* 1T-NbSe2 (P-3m1): HSEsol density of states within about 0.4 eV of the Fermi level 0.455 states/eV per atom
* ZrHf<sub>3</sub>S<sub>7</sub>Te (P3m1), As replacing S (site 4 of 7), substituted fraction x = 1/28: HSE06+D3(BJ) density of states within about 0.4 eV of the Fermi level 0.122 states/eV per atom
* Ga<sub>2</sub>AuIrLa (P4/nmm): HSE (remark: doubtful: it includes the strain energy of another functional's geometry) formation energy -0.78 eV/atom
* Al<sub>2</sub>MgO<sub>4</sub> (I4<sub>1</sub>/amd), Se replacing Mg, substituted fraction x = 1/4: r²SCAN lattice constant a 5.783 Å, lattice constant c 8.190 Å, mean distance from the doped site to its 4 nearest neighbours 2.151 Å, change in volume per atom 3.939 %
* AsSe<sub>2</sub> (C2/m), freestanding sheet, 5-layer stack: r²SCAN+rVV10 hole mass (harmonic mean over directions) 0.292 m_e
* YScPd2 (Fm-3m), (110) surface, 7.1 Å film: SevenNet-l3i5 (machine-learned potential) surface energy 0.71 J/m2
* Zr3ZnIn2 (P4/mmm): MACE-MPA-0 (machine-learned potential) lowest optical phonon at the zone centre (negative if imaginary) 68.78 cm⁻¹
* columbite TiO<sub>2</sub>, Gd replacing Ti, substituted fraction x = 1/8: SevenNet-l3i5 (machine-learned potential) substitution energy 1.11 eV